anatase-structured TiO2, (100) film at -1% biaxial strain, space group Imma, the ideal anatase cell's axes, single domain at 0 K and fixed strain
functional: r2SCAN+rVV10 with PBEsol's Born charges and ε∞
remark: this method missed its lab check
directionally averaged static relative permittivity ε_r: 46.5
static dielectric constant ε_s normal to the film plane: 64.5
static k-value in the a direction: 64.5
total (electronic + ionic) dielectric constant along b: 48.4
static ε_r along c: 26.5

dissociation of gaseous AcOH⁺ into isomerized CH2C(O)OH⁺ and atomic H, parent molecule: acetic acid
functional: ωB97M-V//ωB97X-D3(BJ)
remark: not checked against measurements
reaction energy for dissociation at 0 K: 1.89 eV

WF6 adsorbed on non-crystalline SiO2 after drying, with strained, exposed Si atoms and 1.4 free OH per square nanometre, coverage 0.69 per nm², intact
functional: rev-vdW-DF2//r2SCAN+rVV10
remark: the same calculation in r2SCAN+rVV10 missed its lab check; one small patch, and a learned potential made the glass; the surface is metastable, as it has a lower form; at best metastable, as a reacted form is lower in r2SCAN+rVV10
adsorbate binding energy E_b (more negative = stronger binding): -0.36 eV

cyclo[CH2CH2CH2CH2CH2CH2CH2CH2](ads) on Ru(0001)
functional: RPBE//rev-vdW-DF2
remark: the same calculation in rev-vdW-DF2 missed its lab check
adsorption energy ΔE_ads (exothermic negative): 0.54 eV
formation energy w.r.t. CH4(g) + H2(g): 7.34 eV

hydroxylated m-HfO2(-111) with terminal and bridging OH coverages of 2.3 and 2.3 nm⁻², C atom (bonded to 2 H and 2 C) of intact adsorbed Si(nPr)Cl3, coverage 0.76 per nm²
functional: r2SCAN ΔSCF on r2SCAN+rVV10 geometries
remark: not checked against measurements; at best metastable, as a reacted form is lower
core-level C 1s binding-energy shift (relative to C bonded to 2 H and 2 C in gaseous Si(nPr)Cl3): -0.99 eV
initial-state part of the C 1s shift (relative to C bonded to 2 H and 2 C in gaseous Si(nPr)Cl3): -0.12 eV
final-state (screening) part of the C 1s shift (relative to C bonded to 2 H and 2 C in gaseous Si(nPr)Cl3): -0.87 eV

bare germanium (001) wafer surface, 2×1 reconstructed, reaction C2H2(g) → C2H2* (addition to dangling bonds; one C atom bonds to each site) at the two atoms of one dimer (bare Ge and bare Ge), 2.56 nm² cell
functional: r2SCAN+rVV10
shorter of the two new C-Ge bond distances in the product: 1.97 Å
length of the longer of the two newly formed C–Ge bonds in the product: 1.99 Å

wurtzite cadmium selenide, cobalt at an interstitial site (Co_i)
functional: r2SCAN+rVV10
shortest Co–Se separation, defect charge +2: 2.42 Å
shortest Co–Se separation, defect charge +1: 2.42 Å

amorphous InGaZnO4, O atom (bonded to 2 In, 1 Ga and 1 Zn; 3.68 Å from the defect) at interstitial H (charge -1; as H on metal; nearest metals Zn at 1.7 Å, Ga at 1.8 Å, Zn at 2.7 Å, Ga at 2.9 Å and Zn at 3.0 Å)
functional: r2SCAN meta-GGA
remark: such values missed their lab check; a learned potential made the glass; usually not the lowest form at this charge
¹⁷O C_Q: 3.42 MHz
η (EFG): 0.39

AlH3(N(CH3)3)/Al3Ta(110) (Al-terminated)
functional: detailed balance with unit sticking on optB88-vdW//rev-vdW-DF2
remark: the same calculation in rev-vdW-DF2 missed its lab check on binding energies
lg(k_des/s⁻¹) at T = 200 °C: 2.0
lg(k_des/s⁻¹) at T = 300 °C: 4.7
lg(k_des/s⁻¹) at T = 400 °C: 6.6

gaseous Sn(NMe2)3
functional: PBE0-D3(BJ)
permanent electric dipole moment: 0.36 D
HOMO level: -5.20 eV
calculated frontier orbital energy gap: 2.30 eV
E_ZPE: 639.6 kJ mol⁻¹
standard absolute molar entropy, 298 K: 522 J/(mol K)
harmonic frequency of the strongest IR band: 2956 cm⁻¹

gas-phase reaction CH3CH2CH2N(CH3)CH3 → CH3CH2CH2 + N(CH3)2
functional: optB88-vdW//PBE0-D3(BJ)
remark: not checked against measurements
ΔH_298K of reaction: 308.6 kJ mol⁻¹

free pair of neutral neon and chlorine atoms, lowest electronic state found, relative to the separate atoms
functional: scalar-relativistic Hartree-Fock
remark: not checked against measurements
E_int at R = 1.5 Å: 7.076 eV
E_int at R = 1.6 Å: 5.037 eV
E_int at R = 1.8 Å: 2.496 eV
E_int at R = 2 Å: 1.211 eV
E_int at R = 2.2 Å: 0.578 eV
E_int at R = 2.4 Å: 0.271 eV

the gas-phase dissociative ionization e⁻ + WOF4(AsH3) → WOF4⁺ + AsH3 + 2 e⁻
functional: r2SCAN-D4//ωB97X-D3(BJ)
remark: not checked against measurements
thermochemical threshold E_th(0 K): 12.87 eV

bare W(110) surface, reaction HfCp(NMe2)3 → Hf(C5H5)(NMe2)2* + NMe2* (HfCp(NMe2)3 = (cyclopentadienyl)tris(dimethylamido)hafnium) at a full inhibitor layer of octylphosphonic acid (bound by OctPO3H2 → PC8H18O3* + ½ H2; 5.4 per nm²), less one molecule per cell,, 1.48 nm² cell, gas at 10 Pa
functional: transition-state theory on r2SCAN+rVV10
remark: not checked against measurements; a surface atom is drawn up, over an unknown barrier; from a constrained structure, not a true saddle; the inhibitors move aside, over an unknown barrier; the reference layer relaxed to a lower form; with estimated vibrations
log10 of the prefactor of the reaction from the adsorbed state in s⁻¹ at 250 °C: 8.2
log10 of the forward rate constant from the adsorbed state (s⁻¹) at 250 °C: -81.3

AlHCl2 adsorbed on an aluminum-terminated γ-TiAl(110) slab
functional: rev-vdW-DF2
ΔE_ZPE upon adsorption: 0.03 eV
net charge of the adsorbed species by Bader analysis: -1.32 e
adsorption-induced work function change at a coverage of one adsorbate per 1.37 nm²: 0.37 eV
highest-frequency harmonic mode of the adsorbate: 1284 cm⁻¹

amorphous In-Zn-O with In:Zn = 1:1, O atom (bonded to 4 In at 2.13 to 2.43 Å), defect-free, quenched sample 4
functional: r2SCAN meta-GGA
remark: such values missed their lab check; a learned potential made the glass
¹⁷O C_Q: -2.59 MHz
η (EFG): 0.69

bare TiN(100), reaction Mo(MeCp)(CO)2(NO) → O* + C8H7MoNO2* (Mo(MeCp)(CO)2(NO) = dicarbonyl(methylcyclopentadienyl)(nitrosyl)molybdenum) at a full inhibitor layer of acetylacetone (enol) (bound by Hacac → C5H7O2* + ½ H2; 3.4 per nm²), 1.78 nm² cell, gas at 10 Pa
functional: transition-state theory on r2SCAN+rVV10
remark: not checked against measurements; its electronic state is in doubt; with estimated vibrations
Arrhenius activation energy for reaction from the adsorbed state (250 °C): 1.72 eV
log10 of the prefactor of the reaction from the adsorbed state in s⁻¹ at 250 °C: 10.5
log10 of the forward rate constant from the adsorbed state (s⁻¹) at 250 °C: -6.1

amorphous Ga-Zn-O with Ga:Zn = 5:1, Ga atom (with a share of the trapped electrons; neighbours O at 1.86, 1.90 and 1.93 Å; nearest metal Ga at 2.80 Å; 1.54 Å from the defect) at an O vacancy (charge 0; the missing O was bonded to 2 Ga and 2 Zn; nearest metals Ga at 1.5 Å, Ga at 1.7 Å, Zn at 2.5 Å, Zn at 2.6 Å and Ga at 3.3 Å)
functional: LAK on r2SCAN geometries
remark: such values missed their lab check; a learned potential made the glass; the sign means little, as η is near 1
⁷¹Ga C_Q: -12.1 MHz
η (EFG): 0.91

H-terminated GaP(001)-(2×2), neutral Al atom on Ga's site, one H on each dimer, 1.18 nm² cell
functional: RPBE//r2SCAN+rVV10
remark: r2SCAN+rVV10 missed its lab check
segregation energy from the tenth atomic layer to the second atomic layer (negative if favourable): 0.05 eV
segregation energy from the tenth atomic layer to the fourth atomic layer (negative if favourable): 0.00 eV
segregation energy from the tenth atomic layer to the sixth atomic layer (negative if favourable): 0.00 eV
segregation energy from the tenth atomic layer to the eighth atomic layer (negative if favourable): 0.00 eV

polar orthorhombic (Pca21) HfO2 with Si on 3.12% of the cation sites and uncompensated vacancies on 3.12% of the O sites, stress-free, one quasi-random Hf31SiO62 cell, lowest unconstrained path found for polarization reversal in 32 formula units
functional: DFT-LDA
remark: not checked against measurements; the saddle is unconfirmed; a path that begins at a vacancy wasn't tried
ferroelectric switching barrier: 49.5 meV per formula unit

otherwise H-covered Si(001) with a (2×1) reconstruction, reaction SiH2Cl2(g) → SiHCl2* + H* (dissociative adsorption) at the two atoms of one dimer (bare Si and bare Si), 2.36 nm² cell
functional: transition-state theory on HSE06-D3(BJ)//r2SCAN+rVV10 with a ωB97M-V cluster correction
remark: r2SCAN+rVV10 missed its lab check on barriers
log10 of the gas-surface reaction rate in s⁻¹ per free site at a reactant gas pressure of 1 Torr and 400 °C: 2.4
log10 of the gas-surface reaction rate in s⁻¹ per free site at a reactant gas pressure of 1 Torr and 600 °C: 2.2
log10 of the gas-surface reaction rate in s⁻¹ per free site at a reactant gas pressure of 1 Torr and 800 °C: 2.1
log10 of the gas-surface reaction rate in s⁻¹ per free site at a reactant gas pressure of 1 Torr and 1000 °C: 2.1
log10 k (s⁻¹) for barrier crossing from the adsorbed state, 400 °C: 10.8
log10 k (s⁻¹) for barrier crossing from the adsorbed state, 600 °C: 11.1

β-Si3N4(0001) with 6.0 × 10¹⁴ F/cm² and 6.0 × 10¹⁴ NH/cm², etch step (*N)2SiF2 + HF(g) → (*N)SiF3 + *NH (HF breaking the Si-N back bond; once the site has reacted with 1 HF; the site also has a dative bond to *NH2), 1.50 nm² cell
functional: HSE06-D3(BJ)//r2SCAN+rVV10 with a ωB97M-V cluster correction
remark: not checked against measurements; other bonds change too
ΔE_rxn from isolated reactants to product: -1.57 eV

single iridium adatom on a bare InP(110) surface
functional: HSE06+D3(BJ)//r2SCAN+rVV10
remark: the same calculation in r2SCAN+rVV10 missed its lab check on metal adatoms; the adatom is metastable, as it's lower once it enters or rearranges the surface; it lies within the top layers, so is no ordinary adatom
atomic adsorption energy with respect to the isolated atom (negative means binding): -4.846 eV

the aqueous cleavage of the Si-O bond of Si(OH)2F-OSiH3 (a cluster model of SiO2) by acid hydrolysis with H3O⁺, 6 further explicit waters, etchant at 1 mol/L, associative path
functional: LC-ωPBE-D3(BJ)/SMD//B3LYP-D4
remark: this method missed its lab check; probably too high, as the hydronium must stay beside the bond
free energy of activation ΔG_act (25 °C, max. rise from reactants or any prior minimum): 70.2 kJ mol⁻¹
per-bond log10 TST rate (rate in s⁻¹) for 1 M etchant at T = 25 °C: 0.5